Computed values

We ran r²SCAN+rVV10 on a surface W atom (bonded to 2 O and 10 W, and to Cl of the adsorbate; 1.1 Å below the adsorbate-free surface's top heavy atom) beside reacted HfCl4 (split into Cl3Hf (on O and W) and Cl (on W)) on O-covered W(110) (0.50 ML, threefold sites, 2×1) (coverage 0.88 per nm²) (remark: other products may be lower) and found that its distance from W to its nearest bonded O neighbour is 2.04 Å, its largest bonded W–O distance is 2.18 Å, its minimum W–W bond length is 2.70 Å, its longest W-W bond distance is 3.19 Å and its d(W–Cl_ads) is 2.57 Å.